Computed values

According to rev-vdW-DF2, the overall reaction MoCl5 (g) + 5 SiH(CH3)3 (g) → Mo (s) + 5 SiCl(CH3)3 (g) + 5/2 H2 (g) (remark: this method missed its lab check, putting depositions too far uphill) has a reaction energy without zero-point or thermal corrections of -4.47 eV, a thermodynamic driving force as ΔG of reaction at 200 °C, each gas at 1 bar of -5.13 eV, a thermodynamic driving force as ΔG of reaction at 300 °C, each gas at 1 bar of -5.25 eV and a thermodynamic driving force as ΔG of reaction at 400 °C, each gas at 1 bar of -5.38 eV.
At the RPBE//rev-vdW-DF2 level, the reaction Ir(acac)3(g) + 9 NH3(g) → Ir(s) + 9 HCN(g) + 6 CO(g) + 39/2 H2(g) (acac: acetylacetonate) (remark: this method missed its lab check, putting depositions too far uphill) shows a reaction energy without zero-point or thermal corrections of 24.90 eV, a thermodynamic driving force as ΔG of reaction at 200 °C, each gas at 1 bar of 3.79 eV, a thermodynamic driving force as ΔG of reaction at 300 °C, each gas at 1 bar of 0.41 eV and a thermodynamic driving force as ΔG of reaction at 400 °C, each gas at 1 bar of -3.01 eV.
At the optB88-vdW//rev-vdW-DF2 level, the reaction Ru(cymene)(tmm)(g) + 28 N2O(g) → Ru(s) + 14 CO2(g) + 10 H2(g) + 28 N2(g) (cymene: p-cymene, tmm: trimethylenemethane) (remark: this method missed its lab check, putting depositions too far uphill) shows a reaction energy without zero-point or thermal corrections of -65.03 eV, a thermodynamic driving force as ΔG of reaction at 200 °C, each gas at 1 bar of -83.35 eV, a thermodynamic driving force as ΔG of reaction at 300 °C, each gas at 1 bar of -86.53 eV and a thermodynamic driving force as ΔG of reaction at 400 °C, each gas at 1 bar of -89.79 eV.
At the r²SCAN+rVV10//rev-vdW-DF2 level, the reaction Rh(C2H4)2Cp(g) + 18 HCOOH(g) → Rh(s) + 27 CO(g) + 31/2 H2(g) + 9 H2O(g) (remark: this method missed its lab check, putting depositions too far uphill) shows a reaction energy without zero-point or thermal corrections of 30.83 eV, a thermodynamic driving force as ΔG of reaction at 200 °C, each gas at 1 bar of 4.37 eV, a thermodynamic driving force as ΔG of reaction at 300 °C, each gas at 1 bar of -0.18 eV and a thermodynamic driving force as ΔG of reaction at 400 °C, each gas at 1 bar of -4.75 eV.
At the rev-vdW-DF2 level, the reaction Mo((CH3)3CN)2(N(CH3)2)2(g) + 2 SiH4(g) → MoSi2(s) + 2 CH3C(CH2)CH3(g) + 2 CH3NCH2(g) + 6 H2(g) + N2(g) (remark: this method missed its lab check, putting depositions too far uphill) shows a reaction energy without zero-point or thermal corrections of 2.15 eV, a thermodynamic driving force as ΔG of reaction at 200 °C, each gas at 1 bar of -3.83 eV, a thermodynamic driving force as ΔG of reaction at 300 °C, each gas at 1 bar of -4.90 eV and a thermodynamic driving force as ΔG of reaction at 400 °C, each gas at 1 bar of -5.98 eV.
According to optB88-vdW//rev-vdW-DF2, the reaction 6 Al(N(CH3)2)3(g) + 1/2 [ScCl3]2(g) → Al3Sc(s) + 3 AlCl(g) + 18 CH3NCH2(g) + 9 H2(g) (remark: this method missed its lab check, putting depositions too far uphill) has a reaction energy without zero-point or thermal corrections of 31.31 eV, a thermodynamic driving force as ΔG of reaction at 200 °C, each gas at 1 bar of 11.15 eV, a thermodynamic driving force as ΔG of reaction at 300 °C, each gas at 1 bar of 7.63 eV and a thermodynamic driving force as ΔG of reaction at 400 °C, each gas at 1 bar of 4.11 eV.
At the RPBE//rev-vdW-DF2 level, the overall reaction TiBr4(g) + 4 SiH4(g) = TiSi2(s) + 2 SiBr2(g) + 8 H2(g) (remark: this method missed its lab check, putting depositions too far uphill) shows a reaction energy without zero-point or thermal corrections of 2.92 eV, a thermodynamic driving force as ΔG of reaction at 200 °C, each gas at 1 bar of -0.16 eV, a thermodynamic driving force as ΔG of reaction at 300 °C, each gas at 1 bar of -0.73 eV and a thermodynamic driving force as ΔG of reaction at 400 °C, each gas at 1 bar of -1.32 eV.
At the rev-vdW-DF2 level, the reaction Ni(CH2CHCH2)Cp(g) + 2 SiH3Cl(g) → NiSi2(s) + 4 C2H2(g) + 3 H2(g) + 2 HCl(g) (remark: this method missed its lab check, putting depositions too far uphill) shows a reaction energy without zero-point or thermal corrections of 8.28 eV, a thermodynamic driving force as ΔG of reaction at 200 °C, each gas at 1 bar of 3.73 eV, a thermodynamic driving force as ΔG of reaction at 300 °C, each gas at 1 bar of 2.90 eV and a thermodynamic driving force as ΔG of reaction at 400 °C, each gas at 1 bar of 2.07 eV.
At the rev-vdW-DF2 level, the reaction Co(iPr-dad)2(g) + Al(CH3)3(g) → CoAl(s) + 5 CH3CCH(g) + 4 HCN(g) + 17/2 H2(g) (iPr-dad: 1,4-diisopropyl-1,4-diazabutadiene) (remark: this method missed its lab check, putting depositions too far uphill) shows a reaction energy without zero-point or thermal corrections of 17.77 eV, a thermodynamic driving force as ΔG of reaction at 200 °C, each gas at 1 bar of 4.64 eV, a thermodynamic driving force as ΔG of reaction at 300 °C, each gas at 1 bar of 2.40 eV and a thermodynamic driving force as ΔG of reaction at 400 °C, each gas at 1 bar of 0.16 eV.
According to rev-vdW-DF2, the reaction 3 Ir(Me-amd)(CO)2(g) + 5/2 Si2H6(g) → Ir3Si5(s) + 3 CH3CHNCH3(g) + 3 HCN(g) + 6 CO(g) + 9 H2(g) (Me-amd: N,N'-dimethylacetamidinate) (remark: this method missed its lab check, putting depositions too far uphill) has a reaction energy without zero-point or thermal corrections of 3.16 eV, a thermodynamic driving force as ΔG of reaction at 200 °C, each gas at 1 bar of -7.39 eV, a thermodynamic driving force as ΔG of reaction at 300 °C, each gas at 1 bar of -9.29 eV and a thermodynamic driving force as ΔG of reaction at 400 °C, each gas at 1 bar of -11.21 eV.
At the r²SCAN+rVV10//rev-vdW-DF2 level, the reaction 14/3 Rh(s) + B2H6(g) → 2/3 Rh7B3(s) + 3 H2(g) (remark: not checked against measurements) shows a reaction energy without zero-point or thermal corrections of -1.69 eV, a thermodynamic driving force as ΔG of reaction at 200 °C, each gas at 1 bar of -3.18 eV, a thermodynamic driving force as ΔG of reaction at 300 °C, each gas at 1 bar of -3.42 eV and a thermodynamic driving force as ΔG of reaction at 400 °C, each gas at 1 bar of -3.66 eV.
According to rev-vdW-DF2, the reaction 7/6 [Al(N(CH3)2)3]2(g) + TiBr4(g) → TiAl(s) + 4/3 AlBr3(g) + 7/2 HN(CH3)2(g) + 7/2 CH3NCH2(g) (remark: this method missed its lab check, putting depositions too far uphill) has a reaction energy without zero-point or thermal corrections of 8.17 eV, a thermodynamic driving force as ΔG of reaction at 200 °C, each gas at 1 bar of 2.71 eV, a thermodynamic driving force as ΔG of reaction at 300 °C, each gas at 1 bar of 1.67 eV and a thermodynamic driving force as ΔG of reaction at 400 °C, each gas at 1 bar of 0.64 eV.
At the r²SCAN+rVV10//rev-vdW-DF2 level, the reaction Co(iPr-dad)2(g) + 4 SiH3Cl(g) → CoSi2(s) + 8/3 CH3CCH(g) + 2 SiCl2(g) + 2 CH3CN(g) + C2H4(g) + 2 HCN(g) + 32/3 H2(g) (iPr-dad: 1,4-diisopropyl-1,4-diazabutadiene) (remark: this method missed its lab check, putting depositions too far uphill) shows a reaction energy without zero-point or thermal corrections of 15.46 eV, a thermodynamic driving force as ΔG of reaction at 200 °C, each gas at 1 bar of 2.95 eV, a thermodynamic driving force as ΔG of reaction at 300 °C, each gas at 1 bar of 0.75 eV and a thermodynamic driving force as ΔG of reaction at 400 °C, each gas at 1 bar of -1.46 eV.
According to RPBE//rev-vdW-DF2, the reaction TaBr5(g) + 13/4 SiHCl3(g) + 13/4 H2(g) → TaSi2(s) + 5/4 SiBr4(g) + 39/4 HCl(g) (remark: this method missed its lab check, putting depositions too far uphill) has a reaction energy without zero-point or thermal corrections of 6.03 eV, a thermodynamic driving force as ΔG of reaction at 200 °C, each gas at 1 bar of 3.76 eV, a thermodynamic driving force as ΔG of reaction at 300 °C, each gas at 1 bar of 3.30 eV and a thermodynamic driving force as ΔG of reaction at 400 °C, each gas at 1 bar of 2.85 eV.
At the rev-vdW-DF2 level, the reaction 2 Ni(acac)2(g) + 7 Al(CH3)3(g) + 4 H2(g) → Ni2Al3(s) + 4 AlH2(acac)(g) + 21 CH3(g) (acac: acetylacetonate) (remark: this method missed its lab check, putting depositions too far uphill) shows a reaction energy without zero-point or thermal corrections of 29.10 eV, a thermodynamic driving force as ΔG of reaction at 200 °C, each gas at 1 bar of 19.29 eV, a thermodynamic driving force as ΔG of reaction at 300 °C, each gas at 1 bar of 17.62 eV and a thermodynamic driving force as ΔG of reaction at 400 °C, each gas at 1 bar of 15.98 eV.
According to RPBE//rev-vdW-DF2, the reaction Rh(C2H4)2Cp(g) + AlCl3(g) + 2 H2(g) → RhAl(s) + CpH(g) + 2 C2H4(g) + 3 HCl(g) (remark: this method missed its lab check, putting depositions too far uphill) has a reaction energy without zero-point or thermal corrections of 0.76 eV, a thermodynamic driving force as ΔG of reaction at 200 °C, each gas at 1 bar of -0.76 eV, a thermodynamic driving force as ΔG of reaction at 300 °C, each gas at 1 bar of -1.07 eV and a thermodynamic driving force as ΔG of reaction at 400 °C, each gas at 1 bar of -1.37 eV.
At the optB88-vdW//rev-vdW-DF2 level, the reaction Ti(C6H6)2(g) + 3 AlH3(N(CH3)3)(g) → Al3Ti(s) + C6H6(g) + 3 N(CH3)3(g) + 9/4 C2H4(g) + 3/2 CH4(g) (remark: this method missed its lab check, putting depositions too far uphill) shows a reaction energy without zero-point or thermal corrections of -1.96 eV, a thermodynamic driving force as ΔG of reaction at 200 °C, each gas at 1 bar of -4.01 eV, a thermodynamic driving force as ΔG of reaction at 300 °C, each gas at 1 bar of -4.54 eV and a thermodynamic driving force as ΔG of reaction at 400 °C, each gas at 1 bar of -5.05 eV.